First-principles data

the product-side complex in the gas-phase protolytic ligand exchange IrF<sub>6</sub> + HI → IrF<sub>5</sub>I + HF (total spin 3/2) was studied in ωB97X-D3(BJ), where its entropy relative to the separated reactants at 298 K and 1 bar equals -104.5 J/(mol K), its length of the extra fluorine-iodine bond connecting the two reaction partners equals 2.65 angstrom, its F–I Mayer BO (additional inter-reactant bond) equals 0.17, its length of the extra fluorine-hydrogen bond connecting the two reaction partners equals 1.50 angstrom, its F–H Mayer BO (additional inter-reactant bond) equals 0.14 and its Hirshfeld fragment charge (first reactant) equals -0.50 e.

an intermediate of the gas-phase ligand exchange Nb(CH3)3Cl2 + AlH3 → NbH(CH3)3Cl + AlH2Cl (singlet, with both the old and the new bonds) was studied in ωB97X-D3(BJ), where its entropy relative to the separated reactants at 298 K and 1 bar equals -159.3 J/(mol K), its length of the extra niobium-aluminum bond connecting the two reaction partners equals 3.10 angstrom, its Nb–Al Mayer BO (additional inter-reactant bond) equals 0.24 and its Hirshfeld fragment charge (first reactant) equals 0.10 e.

the reactant complex of the gas-phase reaction Al(CH3CH(CH3)O)(CH3)2 + Si(O)(OSiH3)3 → Al(CH3C(CH3)O)(CH3)2 + Si(OH)(OSiH3)3 (doublet; second reactant: a molecular model of a non-bridging oxygen, which is an Si-O radical; surface modeled: silica) was studied in ωB97X-D3(BJ), where its entropy relative to the separated reactants at 298 K and 1 bar equals -232.4 J/(mol K), its length of the extra aluminum-oxygen bond connecting the two reaction partners equals 1.72 angstrom, its Al–O Mayer BO (additional inter-reactant bond) equals 1.01, its Hirshfeld fragment charge (first reactant) equals 0.35 e and its net unpaired spin population on the atoms from the first reactant equals 0.98.

Within ωB97X-D3(BJ), the precursor complex in the gas-phase ligand metathesis of GaF<sub>3</sub> with SiH<sub>2</sub>Cl<sub>2</sub> giving GaClF<sub>2</sub> and SiH<sub>2</sub>ClF (singlet state) is found to have an entropy relative to the separated reactants at 298 K and 1 bar of -140.0 J/(mol K) and a Hirshfeld fragment charge (first reactant) of -0.23 e.

the product complex (PC) for the abstraction GaF<sub>3</sub>(g) + SiH<sub>3</sub>(g) → GaF<sub>2</sub>(g) + SiH<sub>3</sub>F(g) (doublet state) was studied in ωB97X-D3(BJ), where its entropy relative to the separated reactants at 298 K and 1 bar equals -120.9 J/(mol K), its Hirshfeld fragment charge (first reactant) equals -0.26 e and its net unpaired spin population on the atoms from the first reactant equals 0.99.

Within ωB97X-D3(BJ), the reactant complex of the gas-phase ligand exchange ZrCl4 + Al(CH3)3 → Zr(CH3)Cl3 + Al(CH3)2Cl (singlet) is found to have an entropy relative to the separated reactants at 298 K and 1 bar of -183.5 J/(mol K), a length of the extra zirconium-aluminum bond connecting the two reaction partners of 2.77 angstrom, a Zr–Al Mayer BO (additional inter-reactant bond) of 0.17, a length of the extra zirconium-carbon bond connecting the two reaction partners of 2.59 angstrom, a Zr–C Mayer BO (additional inter-reactant bond) of 0.39 and a Hirshfeld fragment charge (first reactant) of -0.13 e.

the product-side complex on the gas-phase abstraction pathway from MoOCl<sub>3</sub> + H to MoOCl<sub>2</sub> + HCl (multiplicity = 3) was studied in ωB97X-D3(BJ), where its entropy relative to the separated reactants at 298 K and 1 bar equals -83.5 J/(mol K), its Hirshfeld fragment charge (first reactant) equals -0.16 e and its net unpaired spin population on the atoms from the first reactant equals 1.99.

Within ωB97X-D3(BJ), the product complex of the gas-phase silylation Sc(MeCp)3 + SiH4 → Sc(MeCp)2(SiH3) + MeCpH (singlet; MeCpH: 1-methylcyclopentadiene) is found to have an entropy relative to the separated reactants at 298 K and 1 bar of -133.6 J/(mol K) and a Hirshfeld fragment charge (first reactant) of 0.27 e.

Within ωB97X-D3(BJ), the product complex (PC) for the abstraction MoBr<sub>4</sub>(g) + SiH<sub>3</sub>(g) → MoBr<sub>3</sub>(g) + SiH<sub>3</sub>Br(g) (total spin 3/2) is found to have an entropy relative to the separated reactants at 298 K and 1 bar of -129.5 J/(mol K), a Hirshfeld fragment charge (first reactant) of -0.17 e and a net unpaired spin population on the atoms from the first reactant of 2.98.

the reactant complex of the gas-phase ligand exchange Ru(C2H5)Cp(CO)2 + AlI3 → RuCpI(CO)2 + Al(C2H5)I2 (singlet state) was studied in ωB97X-D3(BJ), where its entropy relative to the separated reactants at 298 K and 1 bar equals -188.5 J/(mol K), its length of the extra oxygen-aluminum bond connecting the two reaction partners equals 1.97 angstrom, its O–Al Mayer BO (additional inter-reactant bond) equals 0.50 and its Hirshfeld fragment charge (first reactant) equals 0.24 e.

the reactant complex of the gas-phase reaction Si(OCH3)3(CH2CH2CH3) + Si(O)(OSiH3)2 → Si(OCH3)(OSiH3)2(OSi(OCH3)2(CH2CH2CH3)) (singlet; second reactant: a molecular model of a silanone, which is an Si=O; surface modeled: silica) was studied in ωB97X-D3(BJ), where its entropy relative to the separated reactants at 298 K and 1 bar equals -202.9 J/(mol K) and its Hirshfeld fragment charge (first reactant) equals 0.33 e.

Within ωB97X-D3(BJ), an intermediate of the gas-phase ligand exchange RhCl(CO)2 + Al(N(CH3)2)3 → Rh(N(CH3)2)(CO)2 + Al(N(CH3)2)2Cl (singlet spin state, old bonds retained alongside the new) is found to have an entropy relative to the separated reactants at 298 K and 1 bar of -198.5 J/(mol K) and a Hirshfeld fragment charge (first reactant) of 0.08 e.